Calculated properties

| compound | theory | valence band discontinuity ΔE_v (positive if higher in GaSe) [eV] | conduction band discontinuity ΔE_c (positive if higher in GaSe) [eV] |
|---|---|---|---|
| film of GaSe (0001) [P6₃/mmc] on Ba₃W₂O₉ (112̄3) [R3̄c] | r²SCAN+rVV10 with HSE06 band edges | 1.96 | -1.17 |